Simulation summary

r2SCAN+rVV10 gives F-43m CuBr(110) on P-4m2 Ga2AsP(100) [zincblende (110)], fit 3 an interfacial work of separation of 0.72 J/m^2, a minimum film–substrate interatomic distance of 2.16 Å and a potential energy step across the interfacial dipole layer of 0.03 eV.

r2SCAN+rVV10 predicts that cubic YPd$_3$(100) on top of orthorhombic Mg$_2$SiO$_4$(101) has a shortest distance across the interface of 2.30 Å and a dipole potential step across the interface of 1.91 eV.

r2SCAN+rVV10 gives monoclinic Nb$_2$Se$_3$(10-1) on top of cubic Gd$_3$Ga$_5$O$_{12}$(110) (remark: this method failed a lab check: work of separation) an interfacial work of separation of 0.86 J/m^2.

r2SCAN+rVV10 gives tetragonal Zr$_5$Te$_4$(110) on top of trigonal Mg$_3$Sb$_2$(0001) a shortest distance across the interface of 2.85 Å and a dipole potential step across the interface of 0.28 eV.

r2SCAN with hybrid band edges predicts that a-Y$_{0.8}$B$_{0.2}$O$_{1.5}$ on top of 4H-SiC (remark: a learned potential made the glass) has a valence-band offset ΔE$_v$ (barrier for holes) of 2.502 eV.

HSE06 with r2SCAN's spin-orbit shift gives a bilayer with WSeS on top of HfSSe a calculated energy gap of HfSSe of 1.411 eV and a calculated energy gap of WSeS of 1.904 eV.

r²SCAN gives a ZrNi/Si(110) Schottky contact an interfacial energy of -0.27 J/m^2.

r2SCAN+rVV10 predicts that Fm-3m TbTe(100) on I4/mmm K2MgH4(001) (remark: this method failed a lab check: work of separation) has an interfacial work of separation of 0.36 J/m^2.

HSE06 gives Cl as an interstitial at the interface of Al0.25Ga0.75N on GaN(0001) (2.85×10¹⁴ per cm²) (remark: a nearly equal site gives another shift) an interstitial site energy in the bulk-like region of GaN, referenced to the main interfacial site of 0.08 eV, an energy of the interstitial configuration at the interface, measured from the primary interface site of -0.01 eV and an interstitial site energy in the bulk-like region of Al$_{0.25}$Ga$_{0.75}$N, referenced to the main interfacial site of 0.07 eV.

r2SCAN+rVV10 with HSE06 band edges predicts that the Pd(111)/berlinite-structured GaPO$_4$(01−12) interface has an electron barrier height of 2.84 eV.

r2SCAN+rVV10 predicts that cubic Fe(110) on top of 4H SiC(10-10) (remark: this method failed a lab check: work of separation) has an interfacial work of separation of 3.86 J/m^2.

r2SCAN+rVV10 with HSE06 band edges predicts that hexagonal Cd(0001) on cubic C(111) (remark: this method failed a lab check: a barrier's change between two metals on one substrate) has an electron barrier height of 4.03 eV and a hole barrier height of 1.28 eV.

r2SCAN+rVV10 predicts that I4/m Hf5Te4(110) on P6/mmm TiB2(10-12) has an interfacial work of separation of 2.19 J/m^2, a shortest distance across the interface of 2.50 Å and a contact potential of 0.04 eV.

r2SCAN with HSE06 band edges gives a ZrGe/Si(001) Schottky contact an electron barrier height of 0.32 eV and a hole barrier height of 0.79 eV.

r2SCAN+rVV10 gives P21/c XeF3(010) on C2/m Al2O3(100) an interfacial work of separation of 0.39 J/m^2, a shortest distance across the interface of 1.98 Å and a dipole potential step across the interface of -0.58 eV.

r2SCAN with hybrid band edges gives a-Hf$_{0.7}$Al$_{0.3}$O$_{1.85}$ on top of 4H-SiC (remark: a learned potential made the glass) a valence-band offset ΔE$_v$ (barrier for holes) of 2.168 eV.

r2SCAN+rVV10 predicts that cubic ScPt(110) on top of trigonal CaSb$_2$O$_6$(11-20) has a shortest distance across the interface of 1.95 Å and a dipole potential step across the interface of -1.25 eV.

r2SCAN+rVV10 with HSE06 band edges gives rhombohedral NaTmS$_2$(0001)/hexagonal BN(0001) (remark: 4f levels left out) a valence band offset E$_v$(NaTmS$_2$) − E$_v$(BN) of 3.18 eV and a conduction band offset E$_c$(NaTmS$_2$) − E$_c$(BN) of 0.83 eV.

r2SCAN+rVV10 with HSE06 band edges gives hexagonal V$_2$AlC(0001) on tetragonal AgLaOS(001) (remark: this method failed a lab check: a barrier's change between two metals on one substrate) an electron barrier height of 1.64 eV and a hole barrier height of 0.75 eV.

r2SCAN with HSE06 band edges predicts that ScNi2Ga on InP(110) (remark: this method failed its lab check) has an electron barrier height of 0.07 eV and a hole barrier height of 1.27 eV.

r2SCAN+rVV10 gives Pnma PdSi(011) on P21/c SrNb2O6(101) a shortest distance across the interface of 1.65 Å and a dipole potential step across the interface of 0.71 eV.

HSE06 gives interstitial Cl at the MoSi$_2$(110)/Si(111) interface (1.95×10¹⁴ cm⁻²) (remark: another sort of site lies lower; a nearly equal site gives another shift; the contact is strongly strained; a lone dopant may differ; an idealized interface; the same calculation in r2SCAN failed its lab check) an energy of segregation from the silicon interior to the interface of -2.50 eV, a segregation energy from bulk MoSi$_2$ of -9.37 eV and a partition energy ΔE$_{part}$ (MoSi$_2$ − Si) of 6.88 eV.

a dielectric-dependent hybrid+SOC predicts that the PbHf$_x$Sn$_{1-x}$O$_3$ (x = 0.5)/Sr$_x$Pb$_{1-x}$HfO$_3$ (x = 0.5) heterojunction on BaTiO$_3$(001) has a valence band offset E$_v$(PbHf$_{0.5}$Sn$_{0.5}$O$_3$) − E$_v$(Sr$_{0.5}$Pb$_{0.5}$HfO$_3$) of -0.060 eV, a calculated energy gap of PbHf$_{0.5}$Sn$_{0.5}$O$_3$ of 3.176 eV and a calculated energy gap of Sr$_{0.5}$Pb$_{0.5}$HfO$_3$ of 3.886 eV.

r2SCAN+rVV10 predicts that rock-salt ThGe(100) on top of orthorhombic In$_4$Te$_3$(010) (remark: this method failed a lab check: work of separation) has an interfacial work of separation of 0.58 J/m^2.